First-principles data

Q: What does HSE06 on r2SCAN geometries give for slip by 1/2[1-10] on (111) in ZnSe in F-43m (in the shuffle set, with 10×10²⁰ free holes per cm³) (remark: not checked against measurements)?
A: The γ_usf with in-plane atomic positions held fixed and relaxation along the plane normal is 793 mJ/m².

Task: estimate the PBEsol on r2SCAN geometries result for the γ-line for a rigid shift of 1/2[11̄0] on the (111) plane of nickel disilicide (NiSi₂) in Fm3̄m (glide-plane interlayer distance 1.52 Å, biaxially compressed by 2% parallel to the slip plane) (remark: not checked against measurements; the true top may lie between two points).
Answer: γ_usf, relaxed parallel as well as perpendicular to the slip plane 769 mJ/m²

Q: What does LDA on r2SCAN geometries give for the γ-line for a rigid shift of 1/3[11̄00] on the (0001) plane of gallium(III) nitride (GaN) in P6₃mc (glide set, 3% normal extension of the slip plane, enthalpy-type fault energy at the fixed normal stress this strain produces) (remark: not checked against measurements)?
A: The γ_usf with in-plane atomic positions held fixed and relaxation along the plane normal is 1760 mJ/m² and the generalized stacking fault energy (GSFE) at the end of the slip path, relaxed only normal to the fault plane is 35.8 mJ/m².

Q: What does RPBE on r2SCAN geometries give for the γ-line for a rigid shift of 1/2[11̄0] on the (111) plane of Cu₃Pt in Pm3̄m (glide plane in the 2.13 Å interlayer gap) (remark: not checked against measurements)?
A: The γ_usf with in-plane atomic positions held fixed and relaxation along the plane normal is 528 mJ/m² and the generalized stacking fault energy (GSFE) at the end of the slip path, relaxed only normal to the fault plane is 55.5 mJ/m².